DFT results

formula & space group & system & functional & remark & result \\
\hline
AgAlOSe & P4/nmm & - & r2SCAN+rVV10 & - & density 6.264 g/cm³; mean distance to the nearest neighbour 2.320 Å; lattice constant a 3.627 Å; lattice constant c 9.262 Å; mean distance from the Ag site to its 8 nearest neighbours 2.671 Å \\
CuSiO$_{3}$ & R$\bar{3}$ & - & HSE06 hybrid DFT & - & largest spin moment on one atom 0.802 μB \\
Cr-Fe-Pd compound Cr$_{6}$FePd$_{5}$ & Immm & - & SCAN+rVV10 & doubtful: it includes the strain energy of another functional's geometry & formation energy 0.30 eV per atom \\
HgZnSn$_{2}$Sb$_{4}$ (mercury zinc tin antimonide) & Fmm2 & - & r2SCAN meta-GGA & - & volume 33.2 Å³ per atom \\
LuAlTa$_{2}$N$_{4}$O$_{2}$ & Fmm2 & - & HSE06 hybrid DFT & - & theoretical smallest direct gap 0.497 eV; hole mass (harmonic mean over directions) 0.985 m_e; median energy of the optical transitions 5.747 eV \\
SrTiH$_{4}$ (strontium titanium hydride) & R$\bar{3}$m & under 6 GPa & r2SCAN meta-GGA & - & density of states within about 0.2 eV of the Fermi level 0.303 states/eV per atom \\
PtPdTe$_{3}$Se & P3m1 & - & DFT (PBEsol) & - & bulk modulus 70 GPa \\
HgCu5 & P4/mmm & - & BEEF-vdW & - & volume 14.1 Å³ per atom \\